Relaxed structures from a DFT study of these cases:
- C on O's site with added F near the interface of amorphous HfO2 on amorphous InGaZnO4
- C on O's site near the interface of amorphous HfO2 on amorphous InGaZnO4

They can include metastable forms and reference structures, such as a clean host or a free molecule. Learned potentials proposed many of the starting structures, and made any amorphous part.

A periodic cell (CGa20Hf40In20O159Zn20, net moment 2 μB), relaxed in r2SCAN:
260
Lattice="11 0 0 0 11 0 0 0 26.3517" pbc="T T T"
O 7.894 1.052 0.038
O 6.056 8.389 0.074
In 1.724 9.307 0.229
O 5.178 0.081 0.435
O 4.355 5.689 0.426
Ga 0.81 4.339 0.702
O 10.272 5.538 0.742
O 3.436 8.261 0.667
In 9.553 2.119 0.945
Zn 5.242 2.017 1.032
O 0.231 7.898 1.129
O 7.597 9.786 1.514
Zn 6.969 7.533 1.603
O 7.144 5.441 1.753
In 4.833 9.6 1.826
O 0.758 10.255 1.833
In 1.865 1.032 1.916
O 0.708 2.827 1.947
O 1.79 5.387 1.936
In 9.681 9.554 1.883
Zn 7.293 0.612 2.093
Ga 8.991 5.501 2.149
O 3.636 2.158 2.165
In 3.654 6.568 2.21
O 6.653 2.431 2.348
O 8.769 7.453 2.305
Ga 0.686 6.797 2.55
O 9.306 0.75 2.599
O 9.202 3.648 2.618
Zn 2.905 3.784 2.826
O 5.335 7.78 2.764
O 3.203 10.473 2.819
Zn 6.199 4.188 3.02
O 2.056 7.789 3.21
O 4.46 4.859 3.415
O 5.815 10.914 3.371
O 10.41 5.922 3.591
Ga 1.638 9.614 3.577
Zn 4.217 1.006 3.733
In 0.06 3.834 3.779
Zn 8.176 2.509 3.947
O 10.409 9.242 3.912
O 1.24 0.64 4.064
O 1.947 4.014 4.503
In 9.115 7.588 4.538
In 10.212 0.353 4.573
In 5.805 7.361 4.747
O 7.481 6.077 4.814
Ga 6.841 10.477 4.805
O 7.357 8.77 4.86
O 6.736 3.327 5.024
O 3.837 6.7 5.111
O 8.181 0.754 5.17
O 10.126 2.625 5.156
O 3.755 1.888 5.403
O 2.203 9.474 5.388
In 3.631 4.629 5.528
In 2.07 0.625 6.065
Zn 5.478 2.175 6.147
Ga 7.17 4.773 6.091
Ga 3.052 8.011 6.094
O 5.965 0.156 6.285
O 0.032 10.7 6.419
O 9.929 7.512 6.463
O 4.827 8.531 6.637
Zn 0.419 8.78 6.741
Ga 10.613 3.068 6.905
O 5.491 5.098 6.854
Ga 7.816 0.984 7.06
O 0.113 4.787 7.272
O 1.836 7.474 7.321
O 8.414 4.798 7.427
O 1.022 1.937 7.501
Ga 4.926 10.186 7.47
O 3.063 4.397 7.566
Ga 9.764 6.064 7.551
Zn 5.599 7.027 7.622
O 3.203 10.772 7.712
O 9.258 2.111 7.768
O 6.593 2.211 7.78
O 8.527 10.49 7.848
Zn 1.68 5.71 8.083
In 10.428 0.319 8.342
Zn 2.335 2.812 8.575
Ga 4.7 4.533 8.648
O 7.22 7.305 8.579
O 0.694 9.561 8.782
O 5.872 10.396 9.001
In 7.941 3.39 9.117
O 4.468 6.437 9.087
In 7.653 9.213 9.196
O 4.19 2.755 9.273
O 10.358 6.644 9.268
Ga 2.412 10.162 9.309
Zn 5.728 1.341 9.473
O 6.261 4.557 9.712
O 2.118 5.786 10.03
Ga 10.962 8.321 9.961
O 3.67 8.988 10.018
O 2.135 0.65 10.273
O 9.989 0.726 10.303
O 9.489 3.919 10.362
In 6.305 6.543 10.41
Ga 3.213 7.21 10.403
O 1.547 3.153 10.459
O 9.32 8.893 10.483
O 7.226 2.016 10.624
Ga 9.655 5.664 10.704
Zn 0.499 1.608 10.858
O 6.531 8.698 11.035
O 1.372 8.149 11.124
O 4.958 0.616 11.21
In 3.432 2.079 11.212
Ga 4.997 9.785 11.161
Ga 1.559 4.729 11.396
O 8.13 6.301 11.517
O 4.484 6.613 11.715
In 8.602 0.948 11.864
O 10.971 5.443 12.041
Zn 6.077 2.649 12.134
In 8.397 8.308 12.309
O 0.663 10.37 12.611
O 2.809 4.086 12.707
In 9.795 3.311 12.78
O 1.36 1.432 12.857
Ga 4.226 5.267 12.899
Ga 1.076 8.476 12.94
O 4.389 9.398 12.891
C 1.605 0.132 12.968
O 8.553 10.239 13.004
O 5.806 4.297 13.244
O 7.046 1.505 13.353
O 1.891 6.873 13.509
Zn 7.298 5.653 13.598
O 10.356 7.97 13.571
O 7.19 7.536 13.813
Zn 5.561 8.339 13.85
Zn 3.253 10.521 13.908
O 9.083 4.934 13.959
O 0.487 3.921 14.096
Hf 0.071 5.946 14.189
Zn 9.742 9.882 14.426
Hf 2.029 2.674 14.539
O 4.249 5.889 14.653
O 1.952 9.061 14.828
O 3.236 1.03 15.155
Hf 7.124 1.196 15.227
Hf 2.936 7.336 15.312
O 0.141 10.821 15.351
O 8.715 2.557 15.647
Hf 5.147 4.284 15.639
O 4.685 8.376 15.615
O 5.527 2.351 15.708
O 6.967 5.182 15.734
O 1.496 5.94 15.789
O 8.61 10.94 15.83
O 3.084 3.698 15.869
O 5.786 10.768 15.914
O 10.027 6.182 15.97
O 0.865 2.232 16.122
Hf 8.841 4.551 16.091
Hf 10.071 1.198 16.513
Hf 1.107 9.748 16.726
Hf 4.333 0.847 16.918
O 7.521 7.743 16.989
Hf 5.992 9.028 17.035
O 2.326 7.98 17.236
O 10.676 8.321 17.218
O 10.802 4.262 17.43
Hf 0.479 6.455 17.455
Hf 1.762 3.446 17.578
O 5.248 4.524 17.587
O 2.47 10.858 17.752
O 10.625 10.774 17.9
O 8.219 4.637 17.991
O 5.877 1.519 18.137
O 5.119 7.523 18.14
O 3.43 2.329 18.244
Hf 6.673 6.065 18.225
O 9.284 1.921 18.297
Hf 8.895 8.623 18.271
O 4.823 10.125 18.402
O 7.494 10.053 18.431
O 1.99 5.269 18.549
O 0.963 2.277 18.985
Hf 3.483 8.508 19.049
Hf 5.197 3.25 19.237
Hf 9.84 3.731 19.214
O 10.489 6.119 19.283
O 8.057 7.151 19.369
Hf 9.778 0.457 19.68
Hf 2.486 0.954 19.727
O 1.557 7.855 19.684
Hf 6.283 0.308 19.791
O 5.822 5.322 19.869
O 9.931 9.181 19.935
O 6.787 2.496 20.28
O 4.483 1.305 20.389
Hf 1.319 5.85 20.404
O 2.866 9.988 20.428
O 8.598 4.667 20.48
O 0.568 0.221 20.628
O 4.166 7.634 20.696
O 8.102 0.112 20.785
O 9.688 2.214 20.783
O 4.077 3.847 20.808
O 0.31 4.177 20.797
Hf 9.213 6.515 20.989
Hf 0.715 9.173 21.085
O 5.955 9.924 21.427
O 2.249 2.06 21.455
Hf 4.646 5.721 21.633
O 0.097 7.067 21.74
Hf 7.556 3.564 21.822
Hf 0.359 2.364 21.909
O 7.98 7.799 21.916
O 2.499 5.962 21.995
O 6.483 5.204 22.347
Hf 4.154 9.217 22.277
Hf 4.109 2.352 22.355
Hf 7.906 9.765 22.365
O 10.091 9.585 22.54
O 2.075 8.72 22.563
O 3.984 0.215 22.823
O 8.894 5.507 22.839
O 6.139 2.447 22.916
O 5.069 7.403 23.085
O 4.118 4.309 23.222
O 8.723 2.864 23.331
O 0.553 0.863 23.437
Hf 1.508 6.994 23.477
O 0.409 3.458 23.562
Hf 7.219 6.731 23.594
O 8.494 0.095 23.971
O 7.211 8.793 24.077
O 3.26 2.128 24.308
Hf 9.649 4.435 24.442
Hf 10.368 10.444 24.382
O 3.949 9.261 24.487
O 6.101 0.328 24.555
Hf 7.277 2.026 24.625
O 0.058 6.05 24.559
O 2.918 6.355 24.702
Hf 4.108 0.242 24.87
O 5.87 5.855 24.908
O 0.606 8.637 24.867
Hf 1.18 2.044 25.009
Hf 3.951 4.34 25.192
O 8.487 6.397 25.203
Hf 4.561 7.42 25.339
O 8.145 3.673 25.633
O 5.522 3.069 25.75
Hf 7.242 10.033 25.777
O 10.801 0.759 25.923
O 10.69 3.273 25.916
Hf 10.147 7.3 25.862
O 9.283 9.252 25.892
O 2.2 3.703 25.99
O 2.37 0.379 26.087
Zn 6.713 4.807 26.337

A periodic cell (CGa20Hf40In20O159Zn20, net moment 2 μB), relaxed in r2SCAN:
260
Lattice="11 0 0 0 11 0 0 0 26.3517" pbc="T T T"
O 7.87 1.044 0.061
O 6.055 8.379 0.1
In 1.743 9.289 0.245
O 5.193 0.068 0.432
O 4.387 5.683 0.431
Ga 0.854 4.355 0.703
O 3.455 8.243 0.668
O 10.316 5.549 0.804
In 9.52 2.169 0.908
Zn 5.259 2.007 1.008
O 0.246 7.91 1.124
O 7.598 9.784 1.535
Zn 6.982 7.499 1.598
O 7.172 5.428 1.716
In 4.87 9.569 1.822
O 0.746 10.278 1.819
In 1.864 1.062 1.86
In 9.687 9.559 1.861
O 0.743 2.866 1.957
O 1.829 5.399 1.963
Zn 7.296 0.599 2.125
O 3.645 2.184 2.136
Ga 9.002 5.517 2.203
In 3.666 6.587 2.212
O 8.794 7.462 2.272
O 6.628 2.408 2.376
Ga 0.696 6.809 2.539
O 9.291 0.806 2.597
O 9.214 3.661 2.617
O 3.212 10.504 2.725
O 5.373 7.752 2.774
Zn 2.938 3.779 2.884
Zn 6.221 4.193 2.964
O 2.032 7.858 3.176
O 4.508 4.88 3.435
O 5.827 10.859 3.401
Ga 1.669 9.676 3.53
O 10.45 5.946 3.615
Zn 4.243 0.988 3.664
In 0.096 3.858 3.768
Zn 8.187 2.5 3.921
O 10.341 9.276 3.911
O 1.207 0.68 4.013
In 10.187 0.37 4.55
In 9.125 7.618 4.538
O 1.977 4.054 4.564
O 7.661 6.009 4.583
In 5.83 7.191 4.744
Ga 6.799 10.406 4.87
O 6.769 3.331 5.034
O 3.753 6.829 4.95
O 7.291 8.686 4.981
O 10.116 2.666 5.136
O 8.147 0.718 5.185
O 3.756 1.847 5.321
O 2.298 9.621 5.317
In 3.681 4.787 5.516
In 2.061 0.689 5.995
Ga 7.26 4.839 5.961
Ga 3.039 8.111 6.006
Zn 5.431 2.222 6.076
O 5.935 0.16 6.337
O 5.618 5.587 6.419
O 0.019 10.695 6.397
O 9.838 7.583 6.528
O 4.725 8.582 6.75
Zn 0.358 8.802 6.79
Ga 10.62 3.145 6.867
Ga 7.711 1.037 7.047
O 1.779 7.5 7.155
O 0.046 4.879 7.299
O 1.012 1.99 7.394
O 8.33 4.926 7.456
Ga 4.811 10.252 7.517
O 3.239 4.424 7.589
Ga 9.713 6.165 7.648
O 9.207 2.212 7.703
O 6.476 2.306 7.739
Zn 5.574 7.098 7.685
O 3.115 10.942 7.769
Zn 1.72 5.728 7.914
O 8.451 10.595 7.912
In 10.399 0.405 8.259
Zn 2.302 2.728 8.624
O 7.19 7.392 8.678
O 0.596 9.598 8.839
In 7.908 3.446 8.975
Ga 4.509 4.577 9.022
O 5.741 10.49 9.074
O 4.496 6.484 9.213
In 7.551 9.321 9.237
Ga 2.269 10.34 9.344
O 10.132 6.762 9.423
Zn 5.578 1.459 9.504
O 4.043 2.824 9.569
O 2.031 6.069 9.827
O 1.049 3.467 9.935
O 6.2 4.564 9.891
O 3.543 9.143 9.988
Ga 10.815 8.444 10.094
O 10.041 0.843 10.2
O 1.993 0.879 10.282
O 7.255 1.948 10.378
Ga 3.121 7.394 10.443
In 6.306 6.655 10.484
O 8.878 4.069 10.736
O 9.195 9.191 10.674
Zn 0.394 1.934 10.936
Ga 9.554 5.74 10.893
Ga 1.493 4.822 11.033
O 6.425 8.821 11.094
Ga 4.893 9.944 11.117
O 1.257 8.219 11.207
O 4.952 0.757 11.315
In 8.501 0.658 11.501
In 3.338 2.023 11.525
Zn 6.892 3.356 11.744
O 8.088 6.525 11.687
O 4.454 6.864 11.799
O 3.011 4.259 11.971
O 0.043 5.484 12.008
In 8.254 8.542 12.501
In 9.953 3.127 12.674
Ga 4.277 5.3 12.733
O 4.13 9.442 12.761
O 7.95 2.156 13.012
O 5.938 4.476 13.046
Ga 1.014 8.578 13.037
C 0.744 10.611 13.044
O 10.537 10.958 12.955
O 7.758 10.549 13.119
O 1.662 0.507 13.255
Zn 5.325 8.153 13.436
Zn 7.571 5.794 13.636
O 1.803 6.921 13.621
O 10.193 8.138 13.569
O 9.283 4.742 13.909
O 7.029 7.627 13.906
O 0.929 3.724 14.065
Hf 0.298 5.604 14.163
Zn 3.459 10.117 14.362
Hf 2.015 2.097 14.646
O 4.216 5.776 14.555
Hf 7.449 0.963 14.651
Zn 9.854 9.666 14.661
O 1.924 8.943 15.049
O 5.944 2.369 15.165
Hf 5.355 4.288 15.381
Hf 2.918 7.194 15.393
O 4.561 8.484 15.376
O 3.214 0.58 15.498
O 8.854 2.381 15.585
O 7.13 5.187 15.594
O 0.261 10.754 15.572
O 3.425 3.143 15.699
O 8.707 10.804 15.709
O 5.949 10.884 15.776
O 1.672 5.621 15.866
O 10.176 6.01 15.854
Hf 8.962 4.386 16.073
O 0.868 2.116 16.234
Hf 4.745 1.427 16.532
Hf 10.078 1.073 16.614
Hf 5.863 9.052 16.826
Hf 1.097 9.55 16.916
O 7.504 7.995 16.967
O 10.636 8.134 17.225
O 2.278 7.742 17.297
O 10.828 4.157 17.422
O 5.353 4.283 17.364
Hf 0.505 6.282 17.438
Hf 1.855 3.346 17.603
O 5.024 7.4 17.831
O 8.244 4.649 17.901
O 10.443 10.542 18.01
O 5.958 1.492 18.118
Hf 6.671 6.078 18.143
O 3.501 2.208 18.183
O 2.372 10.363 18.187
O 9.366 1.93 18.328
Hf 8.944 8.702 18.283
O 5.103 9.909 18.531
O 2.021 5.141 18.588
O 7.894 10.361 18.683
O 1.09 2.195 18.979
Hf 3.501 8.503 19.038
Hf 5.248 3.222 19.221
Hf 9.876 3.771 19.264
O 10.536 6.001 19.267
O 8.009 7.133 19.262
Hf 9.606 0.456 19.727
Hf 2.581 0.837 19.711
O 5.773 5.291 19.704
Hf 6.305 0.241 19.834
O 1.595 7.826 19.756
O 9.901 8.745 20.082
O 6.838 2.525 20.245
O 4.546 1.287 20.371
O 8.596 4.73 20.442
Hf 1.35 5.809 20.429
O 0.465 0.122 20.605
O 4.23 7.573 20.636
O 3.003 9.938 20.584
O 9.67 2.248 20.794
O 4.104 3.815 20.788
O 0.383 4.092 20.787
Hf 9.217 6.624 20.923
O 8.077 0.195 21.026
Hf 0.69 9.113 21.131
O 2.283 1.935 21.454
O 5.974 9.874 21.456
Hf 4.651 5.704 21.606
Hf 7.622 3.555 21.802
O 0.12 6.961 21.78
Hf 0.395 2.274 21.882
O 7.921 7.779 21.909
O 2.537 5.932 22.009
O 6.493 5.186 22.263
Hf 4.156 9.207 22.269
Hf 4.136 2.334 22.353
Hf 7.886 9.736 22.451
O 2.059 8.675 22.603
O 10.068 9.521 22.595
O 4.037 0.204 22.835
O 8.901 5.484 22.809
O 6.174 2.441 22.891
O 5.066 7.358 23.077
O 4.14 4.283 23.213
O 8.739 2.835 23.34
O 0.571 0.811 23.444
O 0.431 3.404 23.525
Hf 1.521 6.949 23.494
Hf 7.228 6.678 23.568
O 8.509 0.053 24.046
O 7.214 8.727 24.132
O 3.277 2.11 24.306
Hf 9.671 4.411 24.41
Hf 10.393 10.413 24.416
O 6.12 0.294 24.541
O 3.953 9.241 24.497
Hf 7.287 1.995 24.615
O 0.077 6.01 24.594
O 2.943 6.322 24.717
Hf 4.121 0.22 24.872
O 5.882 5.811 24.885
O 0.608 8.605 24.893
Hf 1.192 2.045 24.995
Hf 3.984 4.33 25.188
O 8.503 6.33 25.195
Hf 4.585 7.402 25.329
O 5.561 3.049 25.73
O 8.206 3.617 25.658
Hf 7.252 10.023 25.803
O 10.792 0.786 25.927
O 10.734 3.302 25.909
Hf 10.147 7.263 25.886
O 9.292 9.229 25.93
O 2.234 3.691 25.992
O 2.367 0.363 26.075
Zn 6.781 4.797 26.298

A periodic cell (CGa20Hf40In20O159Zn20, charge -1, net moment 1 μB), relaxed in r2SCAN:
260
Lattice="11 0 0 0 11 0 0 0 26.3517" pbc="T T T"
O 7.849 1.044 0.046
O 6.036 8.392 0.107
In 1.721 9.31 0.231
O 5.162 0.086 0.443
O 4.355 5.709 0.435
Ga 0.853 4.346 0.719
O 3.43 8.264 0.673
In 9.499 2.182 0.89
O 10.345 5.587 0.875
Zn 5.229 2.023 1.007
O 0.226 7.95 1.113
O 7.606 9.786 1.531
Zn 6.984 7.537 1.621
O 7.173 5.454 1.719
In 4.832 9.577 1.817
O 0.741 10.298 1.83
In 1.866 1.052 1.905
In 9.69 9.589 1.861
O 0.743 2.856 1.979
O 1.833 5.379 1.977
Zn 7.272 0.612 2.069
O 3.647 2.159 2.181
In 3.648 6.598 2.235
O 6.645 2.442 2.318
Ga 8.989 5.536 2.258
O 8.806 7.488 2.285
Ga 0.667 6.788 2.486
O 9.275 0.842 2.613
O 9.224 3.678 2.648
O 5.361 7.77 2.793
O 3.194 10.457 2.817
Zn 2.942 3.774 2.9
Zn 6.205 4.21 2.942
O 1.996 7.843 3.14
O 4.499 4.881 3.441
O 5.835 10.885 3.372
O 10.461 5.956 3.64
Ga 1.609 9.633 3.582
Zn 4.213 0.945 3.714
In 0.105 3.865 3.795
Zn 8.163 2.468 3.858
O 10.363 9.317 3.921
O 1.234 0.638 4.083
O 7.694 6.041 4.522
In 9.154 7.642 4.535
In 10.209 0.4 4.605
O 1.993 4.027 4.583
In 5.807 7.242 4.773
Ga 6.851 10.431 4.811
O 3.686 6.818 4.94
O 6.764 3.338 4.974
O 7.326 8.709 4.958
O 8.177 0.745 5.184
O 10.194 2.648 5.19
O 3.735 1.778 5.373
O 2.087 9.46 5.431
In 3.681 4.798 5.546
Ga 7.292 4.852 5.873
In 2.036 0.659 6.101
Zn 5.427 2.216 6.05
Ga 3.018 8.027 6.106
O 5.976 0.151 6.274
O 5.667 5.637 6.312
O 9.948 7.573 6.494
O 10.995 10.777 6.51
O 4.796 8.492 6.659
Zn 0.434 8.845 6.799
Ga 10.658 3.082 6.932
Ga 7.754 1.031 7.059
O 0.111 4.808 7.354
O 8.374 4.934 7.368
O 1.858 7.463 7.401
Ga 4.919 10.168 7.425
O 1.022 1.97 7.601
O 3.32 4.476 7.581
Ga 9.805 6.13 7.58
O 6.488 2.308 7.664
Zn 5.587 6.997 7.715
O 3.185 10.733 7.69
O 9.216 2.209 7.777
Zn 1.775 5.623 8.042
O 8.505 10.616 7.961
In 10.411 0.428 8.467
O 7.23 7.303 8.668
In 7.829 3.531 8.902
O 0.667 9.58 8.879
O 5.817 10.444 8.971
Zn 2.066 2.405 9.154
O 4.513 6.506 9.233
In 7.615 9.238 9.193
Ga 4.238 4.561 9.26
O 10.341 6.641 9.335
Ga 2.438 10.112 9.289
Zn 5.48 1.397 9.406
O 3.956 2.708 9.635
O 6.126 4.559 9.974
O 2.398 5.436 10.033
Ga 10.958 8.316 10.053
O 3.651 8.995 10.114
O 2.162 0.672 10.165
O 7.126 2.07 10.243
O 9.95 0.846 10.46
In 6.362 6.632 10.528
Ga 3.16 7.179 10.499
O 9.325 9.021 10.531
O 9.044 3.998 10.629
O 0.906 2.925 10.766
Ga 9.731 5.685 10.819
O 1.405 7.899 11.143
O 6.577 8.775 11.085
O 5.228 0.594 11.311
In 8.072 0.639 11.347
Ga 4.976 9.776 11.261
Zn 0.635 0.877 11.412
Ga 1.682 4.401 11.486
O 8.264 6.457 11.619
In 3.505 1.711 11.748
Zn 6.8 3.396 11.676
O 4.518 6.763 11.844
O 3.458 3.936 12.013
O 0.133 5.438 11.999
In 9.921 3.063 12.365
In 8.496 8.522 12.442
O 1.731 10.284 12.39
Ga 4.445 5.217 12.8
O 7.951 2.189 12.872
Ga 1.28 8.49 13.011
O 4.455 9.365 12.98
C 2.244 0.3 13.145
O 6.17 4.545 13.091
O 8.055 10.544 13.092
O 10.764 1.344 13.212
O 10.468 8.774 13.289
O 1.258 3.658 13.451
Zn 7.853 5.725 13.571
O 1.857 6.741 13.625
Zn 5.663 8.156 13.676
O 9.49 4.53 13.888
O 7.379 7.566 13.874
Zn 10.2 10.575 13.883
Hf 0.466 5.33 14.158
Hf 1.604 1.84 14.408
Zn 3.49 10.325 14.385
O 4.213 5.487 14.633
Hf 7.578 0.993 14.668
O 1.971 8.867 14.884
O 5.817 2.289 15.079
Hf 5.662 4.26 15.343
Hf 2.985 7.08 15.377
O 4.734 8.075 15.415
O 7.355 5.195 15.526
O 9.13 10.973 15.465
O 0.82 0.247 15.662
O 8.614 2.413 15.743
O 3.052 2.507 15.755
O 0.32 2.784 15.79
O 10.328 5.981 15.764
O 6.323 10.863 15.791
O 1.773 5.38 15.914
Hf 9.128 4.337 16.127
O 3.86 10.532 16.28
Hf 4.678 1.305 16.534
Hf 10.199 1.241 16.636
Hf 5.687 9.174 16.835
Hf 1.125 9.585 16.799
O 7.365 8.092 17.001
O 2.255 7.713 17.189
O 10.664 8.149 17.181
Hf 1.815 3.354 17.318
O 5.4 4.335 17.298
Hf 0.543 6.303 17.439
O 10.814 4.256 17.577
O 8.259 4.716 17.896
O 10.404 10.547 17.866
O 4.952 7.444 17.969
O 5.883 1.508 18.088
O 3.475 2.33 18.239
Hf 6.641 6.184 18.16
Hf 8.93 8.759 18.169
O 9.311 1.979 18.326
O 2.199 10.189 18.319
O 1.027 1.857 18.365
O 2.039 5.097 18.564
O 5.084 9.916 18.688
O 7.893 10.417 18.657
Hf 3.472 8.493 19.074
Hf 5.188 3.263 19.163
O 8.036 7.193 19.229
Hf 9.754 3.815 19.28
O 10.54 6.065 19.291
Hf 2.503 0.84 19.61
Hf 9.562 0.444 19.654
O 5.744 5.342 19.7
O 1.613 7.756 19.746
Hf 6.252 0.256 19.835
O 9.914 8.837 20.009
O 6.793 2.558 20.199
O 4.502 1.29 20.365
Hf 1.339 5.735 20.379
O 8.553 4.806 20.503
O 0.431 0.185 20.563
O 2.915 9.958 20.626
O 0.379 3.989 20.669
O 4.205 7.624 20.722
O 9.607 2.242 20.784
O 4.106 3.843 20.787
Hf 9.216 6.706 20.905
O 8.055 0.201 21.001
Hf 0.719 9.132 21.062
O 2.206 1.987 21.308
O 5.945 9.922 21.51
Hf 4.623 5.722 21.612
Hf 7.533 3.556 21.772
O 0.109 6.975 21.762
Hf 0.324 2.223 21.862
O 7.876 7.814 21.888
O 2.5 5.911 21.991
Hf 4.072 2.333 22.302
O 6.463 5.203 22.282
Hf 4.12 9.226 22.281
Hf 7.86 9.769 22.433
O 2.024 8.677 22.606
O 10.062 9.542 22.565
O 3.976 0.231 22.834
O 6.107 2.429 22.868
O 8.896 5.573 22.85
O 5.055 7.383 23.12
O 4.108 4.289 23.21
O 8.66 2.871 23.317
O 0.578 0.803 23.434
O 0.36 3.391 23.5
Hf 1.484 6.947 23.458
Hf 7.212 6.703 23.57
O 8.491 0.072 24.031
O 7.23 8.735 24.138
O 3.213 2.121 24.271
Hf 9.644 4.415 24.378
Hf 10.377 10.406 24.386
O 6.093 0.289 24.54
O 3.918 9.271 24.513
Hf 7.234 2.006 24.605
O 0.051 6.013 24.604
O 2.918 6.338 24.701
Hf 4.091 0.251 24.865
O 5.86 5.812 24.892
O 0.582 8.614 24.889
Hf 1.165 2.061 24.988
Hf 3.976 4.346 25.18
O 8.461 6.326 25.255
Hf 4.553 7.411 25.331
O 5.528 3.029 25.703
O 8.198 3.604 25.663
Hf 7.244 10.021 25.792
O 10.76 0.805 25.903
O 10.721 3.338 25.918
Hf 10.127 7.267 25.891
O 9.28 9.24 25.92
O 2.229 3.69 25.995
O 2.35 0.392 26.096
Zn 6.842 4.867 26.276
